DFT results

vdW-DF-C09 predicts that a (110) film of RuB2 (about 7 Å thick, with Al for the outermost B) has a WF of 3.7 eV.

PET-OMat-S (machine-learned potential) predicts that an In₂Ga₂P₃As(010) slab (space group No. 8) (d_slab = 4.0 Å) has a surface energy σ of 0.4 J m⁻².